Benchmark for rhombohedral Sb (R-3m)

Shear modulus. Calculations give 24.6 GPa with r²SCAN, 26.8 GPa with PBE0, 33.4 GPa with MS2, 29.29 GPa with LDA, 17.9 GPa with RPBE, 24.7 GPa with r2SCAN0, 35.9 GPa with revPBE+D3, 26.5 GPa with rev-vdW-DF2, 29.29 GPa with GGA-PBEsol, 22.6 GPa with rVV10, 29.4 GPa with AM05, 23.62 GPa with GGA-PBE, 19.62 GPa with PET-OMat-S (machine-learned potential) and 27.3 GPa with vdW-DF3-opt2. In the lab it is 21 GPa (polycrystal), 20.6 GPa and 20.7 GPa (A7).

Lattice thermal conductivity at 300 K. Calculations give 6.1 W/(m K) with r2SCAN+rVV10. Experiment gives 24 W/(m K) (thermal conductivity, trigonal), 24.3 W/(m K) (thermal conductivity, rhombohedral, 298 K) and 24.4 W/(m K) (thermal conductivity, 298 K).

Lattice constant a. Calculations give 4.338 Å with MS2, 4.398 Å with RPBE, 4.425 Å with rVV10, 4.328 Å with r2SCAN+D3(BJ), 4.293 Å with LDA, 4.308 Å with PBE0, 4.342 Å with r²SCAN, 4.324 Å with GGA-PBEsol, 4.322 Å with PBE+D3, 4.363 Å with vdW-DF3-opt2, 4.392 Å with revPBE, 4.377 Å with GGA-PBE, 4.322 Å with r2SCANh and 4.321 Å with r2SCAN+D3. Measurements give 4.3 Å (A7, alpha-arsenic type) and 4.31 Å (trigonal).